Simulation summary

LiErO2 (I41/amd) by PBE -> lattice constant a 4.408 Å, lattice constant c 10.57 Å, density 6.671 g/cm³, mean distance to the nearest neighbour 2.225 Å, shortest distance between two atoms 2.225 Å [measured: a = 4.42, c = 10.2 Å (tetragonal, α-LiFeO2 type, X-ray diffraction)]